amorphous InGaZnO4 with 6.9 OH per nm², reaction O-Ta(NMe2)4* + H2O → O-Ta(NMe2)3(OH)* + HNMe2 (co-reactant's ligand exchange; following O-H* + Ta(NMe2)5 → O-Ta(NMe2)4* + HNMe2; the grafted Ta is bonded to two O of the surface), 1.16 nm² cell by transition-state theory on rev-vdW-DF2//r2SCAN+rVV10 (remark: r2SCAN+rVV10 missed its lab check on barriers; a higher saddle may lie on the way; a lower path may exist; one patch of a glass that a learned potential made; the barrier may be largely the molecule's release from another site) => log10 k (s⁻¹) for barrier crossing from the adsorbed state, 300 °C 1.8, log10 k (s⁻¹) for barrier crossing from the adsorbed state, 400 °C 3.5
GaMe2(OiPr) adsorbed on α-cristobalite SiO2(101) with 4.9 single silanols per nm², molecular adsorption, coverage 0.61 nm⁻² by r2SCAN+rVV10 (remark: this method missed its lab check; counts from the monomer, though the vapour can be largely dimers) => binding energy to the surface (negative if bound) -1.47 eV